Calculated properties

At the r²SCAN level, Nb₂Ag₄TlKS₈ (space group Pm, #6) (remark: doubtful: it relaxed to a cell whose proportions differ from the given one's by over 8%; without LO-TO splitting) shows a top optical phonon of 444 cm-1.

According to r²SCAN, Au₂CuSb₂Sn (space group R3m, #160) (remark: doubtful: it relaxed to a cell whose proportions differ from the given one's by over 8%) has an energy of formation of 0.1 eV/atom.